Formula  Space group  Theory  Result
tetragonal Ga₄Cu₉Sr  I4/mcm  r²SCAN  worst-axis ρ_0λ 15.3 ×10⁻¹⁶ Ω m²
Pt6CuZn10  P-31m  r²SCAN  perceptual lightness L* 85; CIELAB red-green coordinate a* 3; CIELAB b* 10; C* 11
monoclinic Au₃Cu₂Pt  C2/m  r²SCAN  ratio of absorption cross-section to particle volume for a small sphere suspended in water at wavelengths of 400 to 700 nm 22 μm²/μm³; ratio of absorption cross-section to particle volume for a small sphere suspended in water at wavelengths of 700 to 1350 nm 4.2 μm²/μm³
orthorhombic PtIrMoW  Pmmm  r²SCAN  C44 217 GPa; C55 224 GPa; C66 309 GPa
tetragonal ZrTe₄  P4/mcc  r2SCAN+rVV10  zirconium 4d density of states at the Fermi energy per eV per zirconium atom 0.55; tellurium 5s density of states at the Fermi energy per eV per tellurium atom 0.007; tellurium 5p density of states at the Fermi energy per eV per tellurium atom 0.15
orthorhombic AuLiS  Fddd  r²SCAN  C11 54.0 GPa; C12 30.3 GPa; C13 37.5 GPa; C22 66.3 GPa; C23 38.3 GPa; C33 58.0 GPa
Fe6Ga2C  P4/mmm  r²SCAN  E_f -0.01 eV/atom
orthorhombic WNbB₂  Amm2  r²SCAN  perceptual lightness L* 77; CIELAB red-green coordinate a* 2; CIELAB b* 3; C* 4
tetragonal Ga₃ZnBa  I4mm  r²SCAN  ratio of absorption cross-section to particle volume for a small sphere suspended in water at wavelengths of 400 to 700 nm 13 μm²/μm³; ratio of absorption cross-section to particle volume for a small sphere suspended in water at wavelengths of 700 to 1350 nm 6.2 μm²/μm³
V12NiSn3  Pmmm  r²SCAN  density of states at the Fermi energy including spin-orbit interaction 0.91 per eV per atom
monoclinic YYbCl₆  C2  r2SCAN+rVV10  cell volume per atom 29.1 Å³ per atom
monoclinic RuSrF₆  C2  r²SCAN  magnetic moment 0.00 μB per atom